Crystal & System & Method & Remark & Stable charge with the Fermi level at the VBM of 4H-SiC [e] & Stable charge with the Fermi level at the CBM of 4H-SiC [e] \\
\hline
a C vacancy with N in place of Si beside it near the interface of SiO2 on the polar faces of 4H-SiC & 3.8 Å into the 4H-SiC from interface 1, the Si face, (0001), of 4H-SiC against SiO2 & HISS & one site in one model; shallow levels aren't counted; the defect moves or rebonds away from this site; includes a wider rearrangement of the stack; a broken-symmetry spin state & 0.00 & -3 \\